amorphous InGaZnO4, O atom (bonded to 1 In and 2 Ga; 3.12 Å from the defect) at an O vacancy (charge 0; the missing O was bonded to 1 In, 1 Ga and 2 Zn; nearest metals Ga at 1.7 Å, Zn at 1.8 Å, Zn at 2.3 Å, In at 2.4 Å and Zn at 3.2 Å)
functional: r2SCAN
remark: not checked against measurements; a learned potential made the glass; with the core hole its sign may differ
O 1s binding energy shift without final-state effects, relative to the O average in the defect-free film: 0.04 eV
defect-induced initial-state shift in the O 1s binding energy of the same atom: -0.43 eV

α-quartz SiO<sub>2</sub> [P3<sub>2</sub>21], carbon substitutional on oxygen, net spin 0 μB at charge +2 and 1 μB at charge +1
functional: DD-r2SCAN
remark: one charge is never the lowest (negative U); such values missed their lab check
relaxation energy in charge state +2, from the equilibrium geometry of charge state +1: 1.66 eV
electron–phonon coupling strength (Huang–Rhys factor) in charge state +2, from the geometry of charge state +1: 24
effective mode energy in charge state +2, one-dimensional +2/+1 configuration coordinate: 63 meV
relaxation energy in charge state +1, from the equilibrium geometry of charge state +2: 1.66 eV
electron–phonon coupling strength (Huang–Rhys factor) in charge state +1, from the geometry of charge state +2: 23
effective mode energy in charge state +1, one-dimensional +2/+1 configuration coordinate: 64 meV

Ru [P63/mmc], jump of one solute Ni atom into a neighboring Ru vacancy, 2.7 Å jump with fractional vector 1, 1, 0
functional: PBEsol + a wind-force scattering model
remark: the same calculation in r2SCAN missed its lab check; its sign is often wrong in transition metals
wind effective valence times resistivity, K, with the current parallel to the atomic jump (negative sign for a wind force along the electron flow): -24 μΩ-cm

clean (100) surface of silicon with p(2×2) ordering of buckled dimers, Zr atom (bonded to 3 N and 5 C, and to Si of the surface) of intact adsorbed ZrCp(NMe2)3, coverage 0.85 per nm²
functional: r2SCAN on r2SCAN+rVV10 geometries
remark: partly dissociated, with a bond stretched by over 18%; less sure, as electrons probably drifted into a level that the hole pulls down
Q<sub>Bader</sub> of Zr (final state, incl. core-hole charge): 1.83 e
number of electrons gained by the adsorbate on core-hole formation from Bader analysis, which overestimates the charge transfer: 0.63